Calculated properties

crystal & space group & case & method & remark & work function Φ [eV] \\
\hline
WMo2AlN4 & Cm & (010) surface, 4.6 Å film & r2SCAN & - & 3.54 \\
SnBi2Te4 & - & I_Te defect (6-fold site) in a sheet, with 25% iodine & PBE & doubtful & 4.05 \\